Calculated properties

| crystal | measured | functional | remark | result |
|---|---|---|---|---|
| amorphous AlNbO₄/1L WS₂ heterojunction | - | r2SCAN with hybrid band edges | a learned potential made the glass; this method failed its lab check | conduction band offset of AlNbO₄ with respect to WS₂ 0.564 eV |
| Ru(11-20)/1L BiOI contact | - | r2SCAN+rVV10 with HSE06 band edges | this method failed a lab check: a barrier's change between two contacts, against spectra | Schottky barrier height for electrons -0.616 eV |
| monolayer Bi2Se3 on VTe2 | - | r2SCAN+rVV10 with HSE06 band edges | this method failed a lab check: a barrier's change between two contacts, against spectra | Schottky barrier height for electrons -0.551 eV |
| Ti(10-11)/1L PbI₂ contact | - | r2SCAN+rVV10 with HSE06 band edges | the sheet didn't stay whole; this method failed a lab check: a barrier's change between two contacts, against spectra | Schottky barrier height for electrons 1.444 eV |
| Fe(110) on LaScO3(010) (orthorhombic perovskite structure) | - | r2SCAN+rVV10 with HSE06 band edges | - | Schottky barrier height for electrons 2.70 eV |
| NiSi₂/InAlAs₂(001) Schottky junction | - | r2SCAN with HSE06 band edges | this method failed a lab check: a barrier's change between two contacts on one III–V crystal; this method failed a lab check: a barrier's change between two nitrides or other such compounds on Si or Ge | Schottky barrier height for electrons 0.67 eV; Schottky barrier height for holes 0.69 eV |
| PdTe₂/1L BiOI contact | - | r2SCAN+rVV10 with HSE06 band edges | this method failed a lab check: a barrier's change between two contacts, against spectra | Schottky barrier height for electrons -0.167 eV |
| Lu₃Si₅/ZnO(10-10) Schottky junction | - | r2SCAN with HSE06 band edges | this method failed its lab check | Schottky barrier height for electrons 0.02 eV |
| P-3m1 PdTe2(0001) on I-43d Bi4Ge3O12(110) | - | r2SCAN+rVV10 with HSE06 band edges | this method failed a lab check: a barrier's change between two metals on one substrate | Schottky barrier height for electrons 1.53 eV |
| cubic Au(111) contact on cubic ZnS(111)A | Au on ZnS: Schottky barrier for electrons 2 eV (vacuum-cleaved, photoresponse) | r2SCAN+rVV10 with HSE06 band edges | this method failed a lab check: a barrier's change between two metals on one substrate | Schottky barrier height for electrons 2.08 eV; Schottky barrier height for holes 1.33 eV |
| Zn(0001)/α-cristobalite-type SiO₂(001) interface | - | r2SCAN+rVV10 with HSE06 band edges | - | Schottky barrier height for electrons 2.22 eV |
| 1T-TaSe₂/1L BiOCl contact | - | r2SCAN+rVV10 with HSE06 band edges | this method failed a lab check: a barrier's change between two contacts, against spectra | Schottky barrier height for electrons 0.37 eV |
| Mg on InGaAs2(001) | - | r2SCAN with HSE06 band edges | this method failed a lab check: a barrier's change between two contacts on one III–V crystal; this method failed a lab check: a barrier's change between two nitrides or other such compounds on Si or Ge | Schottky barrier height for electrons 0.00 eV; Schottky barrier height for holes 0.52 eV |
| TiTe₂/1L Bi₂Te₃ contact | - | r2SCAN+rVV10 with HSE06 band edges | this method failed a lab check: a barrier's change between two contacts, against spectra | Schottky barrier height for electrons -0.212 eV; Schottky barrier height for holes 0.65 eV |
| InP₃/GaN(0001) Schottky junction | - | r2SCAN with HSE06 band edges | this method failed its lab check | Schottky barrier height for electrons 0.36 eV; Schottky barrier height for holes 2.80 eV |
| cubic MgPd(100) contact on cubic Bi₁₂SiO₂₀(100) | - | r2SCAN+rVV10 with HSE06 band edges | this method failed a lab check: a barrier's change between two metals on one substrate | Schottky barrier height for electrons 0.42 eV |
| orthorhombic ZrSi₂(021) contact on rhombohedral TlBiS₂(0001) | - | r2SCAN+rVV10 with HSE06 band edges | this method failed a lab check: a barrier's change between two metals on one substrate | Schottky barrier height for electrons -0.10 eV |
| orthorhombic Mo₂C(010) contact on orthorhombic Ca₂Ga₂O₅(010) | - | r2SCAN+rVV10 with HSE06 band edges | this method failed a lab check: a barrier's change between two metals on one substrate | Schottky barrier height for electrons 0.92 eV; Schottky barrier height for holes 3.08 eV |
| NiGe on In2AsP(001) | - | r2SCAN with HSE06 band edges | this method failed a lab check: a barrier's change between two contacts on one III–V crystal; this method failed a lab check: a barrier's change between two nitrides or other such compounds on Si or Ge | Schottky barrier height for electrons -0.02 eV |
| Sn(100)/LiTaO₃(11−20) interface | - | r2SCAN+rVV10 with HSE06 band edges | - | Schottky barrier height for electrons 1.30 eV |
| amorphous Ti0.9Al0.1O1.95 on Si | - | r2SCAN with hybrid band edges | a learned potential made the glass; this method failed its lab check | conduction band offset of Ti₀.₉Al₀.₁O₁.₉₅ with respect to Si 0.266 eV |
| Sc₅Sn₃/Ga₂AsSb(001) Schottky junction | - | r2SCAN with HSE06 band edges | this method failed its lab check | Schottky barrier height for electrons 0.12 eV; Schottky barrier height for holes 0.29 eV |
| amorphous Sc₀.₇Ta₀.₃O₁.₈/GaN heterojunction | - | r2SCAN with hybrid band edges | a learned potential made the glass; this method failed a lab check: barrier for electrons | conduction band offset of Sc₀.₇Ta₀.₃O₁.₈ with respect to GaN 1.283 eV |
| P63/mmc RhTe(10-10) on Fd-3m Si(100) | - | r2SCAN+rVV10 with HSE06 band edges | this method failed a lab check: a barrier's change between two metals on one substrate | Schottky barrier height for electrons 0.86 eV; Schottky barrier height for holes 0.25 eV |